RPBE//rev-vdW-DF2 predicts that CCHN(ads) → CHC(ads) + N(ads) on CoSi2(110) with mixed Co/Si termination (remark: not checked against measurements) has a reaction energy at infinite separation of the adsorbed species of 0.68 eV.
HSE06-D3(BJ)//r²SCAN+rVV10 predicts that the etch step Cl(g) → Cl (on the site's own Si), with the surface's Si-Si parted (the first reaction of Cl• near the Si-Si chain bond of (*Si)(*SiH)2SiCl) on Si(110) with one H bonded to every outermost Si atom (1.25 nm² cell) (remark: not checked against measurements; without the halogen atom's spin-orbit coupling) has a reaction energy relative to the separated reactants of -1.66 eV.
r²SCAN+rVV10//rev-vdW-DF2 gives the reaction Hf(N(CH3)2)3Cp(NH)* → Hf(HN(CH3)2)(N(CH3)2)2CpN* on Hf/N-terminated HfN(100) (remark: this method puts whole depositions too far uphill) a reaction energy at infinite separation of the adsorbed species of 1.00 eV.
r²SCAN+rVV10//rev-vdW-DF2 predicts that the Al(CH3)2* + RuCl4* → Al(CH3)2Cl* + RuCl3* step on the (110) surface of RuAl with mixed Al/Ru termination (remark: this method puts whole depositions too far uphill; the slab's lower magnetic state isn't used) has a reaction energy at infinite separation of the adsorbed species of 0.40 eV.
rev-vdW-DF2 predicts that the reaction Ta(NH3)(Cp)* → Ta(Cp)* + NH3* on N-terminated ε-TaN(10-11) (remark: this method puts whole depositions too far uphill) has a reaction energy at infinite separation of the adsorbed species of -0.58 eV.
RPBE//rev-vdW-DF2 predicts that the reaction Rh(EtCp)(cod)* + O* → Rh(cyclo[CH2CH2CHCHCH2CHCHCH])(EtCp)* + OH* on Rh(100) (cod: 1,5-cyclooctadiene) (remark: this method puts whole depositions too far uphill; an adsorbed state has a lower form, perhaps behind a barrier; a bond is so stretched that an adsorbate may be little more than its pieces) has a reaction energy at infinite separation of the adsorbed species of -0.91 eV.
optB88-vdW//rev-vdW-DF2 predicts that the elementary step CCHCH2CHCCHCHCO* + * → CHCHCCHCH2CHC* + CO* on Pt(111) (remark: not checked against measurements) has a reaction energy at infinite separation of the adsorbed species of -0.56 eV.
PBE0-D3(BJ) on r²SCAN+rVV10 geometries predicts that the reaction Si-O + H2S → Si-SH + H-O of one molecule with one Si-O bond in OH-containing amorphous SiO2 (OH/Si molar ratio 1/6, cell composition Si36O75H6) (at one 1.63 Å bond picked for a low transition state, with the attacked Si bonded to 4 O, and the leaving O to 2 Si at an angle of 136° to the bond) (remark: the same calculation in r2SCAN+rVV10 missed its lab check on reaction energies; the glass is a bond-switching model) has an energy change on reaction, starting from the free gas and the gas-free glass (negative when favoured) of 0.30 eV.
rev-vdW-DF2 on r²SCAN+rVV10 geometries predicts that the reaction Zr-O + H2S → Zr-SH + H-O of one molecule with one Zr-O bond in amorphous ZrO2 network (at one 1.96 Å bond picked for a low product, with the attacked Zr bonded to 6 O, and the leaving O to 2 Zr at an angle of 146° to the bond) (remark: the same calculation in r2SCAN+rVV10 missed its lab check on reaction energies; a learned potential made the glass; other bonds change too; the search is unsure in glasses with a metal) has an energy change on reaction, starting from the free gas and the gas-free glass (negative when favoured) of 0.37 eV.
PBE0-D3(BJ) on r²SCAN+rVV10 geometries predicts that the reaction Si-O + CH3OH → Si-OCH3 + H-O of one molecule with one Si-O bond in amorphous Zn2SiO4 network (at one 1.62 Å bond picked as typical, with the attacked Si bonded to 4 O, and the leaving O to 1 Si and 2 Zn at angles of 120° and 141° to the bond) (remark: the same calculation in r2SCAN+rVV10 missed its lab check on reaction energies; a learned potential made the glass; other bonds change too; the search is unsure in glasses with a metal) has an energy change on reaction, starting from the free gas and the gas-free glass (negative when favoured) of 1.65 eV.
r²SCAN+rVV10//rev-vdW-DF2 gives the reaction SiHCl3* → SiHCl2* + Cl* on Ni/Si-terminated NiSi(010) (axes b < a < c) (remark: not checked against measurements) a reaction energy at infinite separation of the adsorbed species of -0.68 eV.
r²SCAN+rVV10//rev-vdW-DF2 predicts that the reaction MoCp2* → Mo(cyclo[CCHCHCHCH])(Cp)* + H* on Si-terminated Mo5Si3(110) (remark: this method puts whole depositions too far uphill) has a reaction energy at infinite separation of the adsorbed species of -0.81 eV.
rev-vdW-DF2//r²SCAN+rVV10 gives the reaction C(CH3)3* → H* + CH2C(CH3)2(g) (β-hydride elimination; the group's β H atom goes to the In atom that bore the alkyl) at two bonded surface atoms (In-C(CH3)3 and bare Sb) on otherwise clean (110)-oriented InSb surface (1.80 nm² cell) (remark: not checked against measurements) a ΔE to the non-interacting products (reaction energy) of 0.94 eV.
ωB97M-V//r²SCAN+rVV10 gives the ligand transfer F* + BBr3 → Br* + BFBr2, which hands Br to a top Zn atom (originally bonded to 5 F) on (110) ZnF2 surface (1.65 nm² cell) (remark: not checked against measurements; the product has a lower form) a ΔE_rxn (separated reactants → separated products) of -0.68 eV and an energy of the desorbed gaseous product relative to its adsorbed state of 0.64 eV.
rev-vdW-DF2 predicts that CHCHCCHC* dissociation into CHCCHC* + CH* on the silicon-terminated (210) surface of HfSi (b < c < a setting) (remark: not checked against measurements) has a reaction energy at infinite separation of the adsorbed species of 0.69 eV.
RPBE//rev-vdW-DF2 predicts that Al(acac)I2* → AlI2* + acac* on the Al-terminated NiAl(100) surface (acac: acetylacetonate) (remark: this method puts whole depositions too far uphill; an adsorbate has partly split) has a reaction energy at infinite separation of the adsorbed species of 0.25 eV.
optB88-vdW//rev-vdW-DF2 gives the hydrogen-transfer step CH3CH2OH* + Me-amd* → CH3CH2O* + HMe-amd* over Co(0001) (HMe-amd: N,N'-dimethylacetamidine, Me-amd: N,N'-dimethylacetamidinate) (remark: not checked against measurements) a reaction energy at infinite separation of the adsorbed species of -0.39 eV.
optB88-vdW//rev-vdW-DF2 predicts that CO2* → CO* + O* on Al/Cu-terminated θ-CuAl2(101) (remark: not checked against measurements) has a reaction energy at infinite separation of the adsorbed species of -0.97 eV.
RPBE//rev-vdW-DF2 predicts that the reaction CH3C(CH)NC(CH2)NC(CH2)CH2* → CH3C(C)NC(CH2)NC(CH2)CH2* + H* on Al/Cu-terminated η2-CuAl(001) (axes b < c < a) (remark: not checked against measurements) has a reaction energy at infinite separation of the adsorbed species of 0.69 eV.
r²SCAN+rVV10//rev-vdW-DF2 predicts that the surface step Si3H8* + I* → SiH3SiH2SiH2* + HI* on the Si/Ti-terminated (0001) face of Ti5Si3 (remark: not checked against measurements; run without spin, with rev-vdW-DF2's change with spin added; the program warned about an electronic state; an adsorbate has partly split) has a reaction energy at infinite separation of the adsorbed species of 1.59 eV.
optB88-vdW//rev-vdW-DF2 predicts that the decomposition of Si3H8* to SiH3SiHSiH3* + H* over silicon-terminated tetragonal MoSi2(112) with preadsorbed bromine (6.5 atoms/nm²) (1.24 nm² cell) (remark: not checked against measurements; the surface itself rearranges; the layer rearranges into a higher form than its reference, and a lower one may exist; the layer has a lower arrangement that the search missed) has a reaction energy at infinite separation of the adsorbed species of 0.08 eV.
r²SCAN+rVV10//rev-vdW-DF2 gives the reaction MoH2(NH3)Cp2* → MoH(NH3)Cp2* + H* on Mo/N-terminated β-Mo2N(001) (remark: this method puts whole depositions too far uphill; an adsorbate's ring lies on the surface, and has nearly left its metal) a reaction energy at infinite separation of the adsorbed species of 0.14 eV.
optB88-vdW//rev-vdW-DF2 gives the bond scission step CoCl2* → CoCl* + Cl* on the Co/Si-terminated (100) facet of CoSi decorated with Co adatoms at 20.5 nm⁻² (1.17 nm² cell) (remark: this method puts whole depositions too far uphill; it may split as it lands) a reaction energy at infinite separation of the adsorbed species of -0.07 eV.
r²SCAN+rVV10//rev-vdW-DF2 gives the surface step CHCC* → CH* + C2* on Al-terminated ZrAl3(110) with the D0₂₃ structure (remark: not checked against measurements) a reaction energy at infinite separation of the adsorbed species of 0.45 eV.